clean W(110) vs. a-Si3N4 bearing 4.3 NH2/nm² and 4.3 NH/nm², initial uptake of MoCl5 after the inhibitor 3-hexyne (100 Pa; a full layer wherever it stays), precursor at 10 Pa
functional: transition-state theory on r2SCAN+rVV10 (no better than guessing on published processes)
remark: this method missed its lab check on sticking probabilities; first steps on ideal surfaces, not a film's selectivity; one patch of a glass that a learned potential made; the limits are for a further step that takes 1 s or no time; the slab has a lower form; this approach missed its lab check on selectivity; uptake on Si3N4 may be too high; uptake on W(110) is rough
lower limit of log10 of the uptake-rate ratio W(110)/Si3N4 at 250 °C: -16.0
lower limit of log10 of the uptake-rate ratio W(110)/Si3N4 at 400 °C: -16.3
lower limit of log10 of the uptake-rate ratio W(110)/Si3N4 at 550 °C: -16.1
upper bound on log10 of the uptake-rate ratio, W(110) to Si3N4, at 250 °C: 0.0
upper bound on log10 of the uptake-rate ratio, W(110) to Si3N4, at 400 °C: -6.1
upper bound on log10 of the uptake-rate ratio, W(110) to Si3N4, at 550 °C: -5.3